DFT results

Calculations on a surface Mo atom (bonded to O and 10 Mo, and to N of the adsorbate; 1.1 Å below the adsorbate-free surface's top heavy atom; Mo-O 2.03 Å, Mo-Mo 2.64 to 3.18 Å, Mo-adsorbate N 2.00 Å) beside intact adsorbed NO on half-monolayer (2×1) phase of O in triply coordinated sites on Mo(110) (areal coverage of 0.89 per square nanometer) with r2SCAN on r2SCAN+rVV10 geometries (remark: a bond of the surface opens) yield a ground-state q_Bader(Mo) of 0.67 e and a Mo Bader charge (core-hole state, incl. hole charge) of 0.19 e.